First-principles data

monoclinic LiLa2NbO6 [P21/c], uniaxial strain ∥ [001]: +1% | MS2 | theoretical band gap 3.80 eV
monoclinic SnH2F2 [C2/c], at 2 GPa | HSE06+D3 (remark: doubtful: it relaxed to a cell whose proportions differ from the given one's by over 8%) | theoretical band gap 6.34 eV
wurtzite-stannite Cu2CdGeS4 [Pmn21], uniaxial strain ∥ [001]: +0.8% | HSE | theoretical band gap 1.77 eV; vs measured: unstrained Cu2CdGeS4 (wurtz-stannite, Pmn21): band gap 2.0 eV (300 K, average or recommended value)
monoclinic Cu8Al [C2/m] | r²SCAN | theoretical band gap 0.00 eV
rhombohedral Au6In5Bi [R32], uniaxial strain ∥ [1-100]: +1.5% | LDA | theoretical band gap 0.00 eV
monoclinic Ta5W2 [C2/m] | HSE | theoretical band gap 0.00 eV
wurtzite CdS [P63mc] | PBEsol+SOC | theoretical band gap 0.99 eV; vs measured: band gap 2.4 eV (greenockite)
hexagonal Zr4HfSiN2 [P-6m2] | HSE12s | theoretical band gap 0.00 eV
Ba2SrMgS4 [P2/m] | LDA | theoretical band gap 1.81 eV
orthorhombic MnRh2WO8 [Cmmm], (100) in-plane biaxial strain of -3.6%, no out-of-plane cell relaxation | HSE | theoretical band gap 0.00 eV
K2GeF6 [Fm-3m] | HSE | theoretical band gap 8.77 eV
Ti4Ta4TeSe3 [I4mm], on the lattice of Hf4Ta4TeSe3 | HSE06+D3(BJ) | theoretical band gap 0.00 eV
tetragonal LaPb2TaO6 [I4/m] | HSE | theoretical band gap 2.56 eV
trigonal Ga5AlN3P3 [P3m1], in the Ga5AlN3As3 lattice | GGA-PBEsol | theoretical band gap 0.00 eV
cubic perovskite SrNbO3 [Pm-3m], (111) in-plane biaxial strain of +1.6%, no out-of-plane cell relaxation | r²SCAN | theoretical band gap 0.00 eV
hexagonal AuRhO2 [P63/mmc] | WC | theoretical band gap 0.34 eV
B20 MnSi [P213] | HSE | theoretical band gap 0.00 eV; vs measured: band gap 0 eV (a metal, no gap)
triclinic CH8N4O4S [P-1] | DD-r2SCANH | theoretical band gap 9.60 eV
ZnZrPd2 [P63/mmc], on the lattice of MgZrPd2 | PBEsol+DMFT | theoretical band gap 0.00 eV
trigonal Ge3Si2C [P3m1], uniaxial strain ∥ [0001]: +3% | GFN1-xTB (tight binding) | theoretical band gap 0.00 eV
open-framework Si (Si24) [Cmcm], +2.25% shear strain between [010] and [100] | B3PW91 | theoretical band gap 1.50 eV; vs measured: unstrained Si (Si24, Cmcm): band gap 1.35 eV (quasi-direct)
rhombohedral Na2CrO4 [R-3] | LDA | theoretical band gap 2.90 eV
orthorhombic HCl [Pnma], at 3 GPa | rev-vdW-DF2 | theoretical band gap 5.34 eV
Ca4As2HBr [R-3m] | HSE | theoretical band gap 2.12 eV
CsRb2ReO4 [I-4], -3.6% uniaxial strain along [110] | HSE | theoretical band gap 3.29 eV
antifluorite Mg2Pb | LDA | theoretical band gap 0.00 eV
monoclinic CuGaTeS [Cc], (001) plane strained biaxially by -1% | HSE | theoretical band gap 1.75 eV
monoclinic tetrathiafulvalene (C6H4S4), at 0.5 GPa | HSE06+D3(BJ) | theoretical band gap 2.11 eV
tetragonal Sr2Pt4Si3 [I-4m2], (100) plane strained biaxially by -3% | LAK | theoretical band gap 0.00 eV
monoclinic C8H8BrNO2 [P21], at 4 GPa | DD-RSH-CAM | theoretical band gap 4.59 eV
tetragonal La2Y2O4I3Br [I4mm] | DSH | theoretical band gap 5.52 eV
orthorhombic Nb3VCr2Co2 [Cmcm] | HSE | theoretical band gap 0.00 eV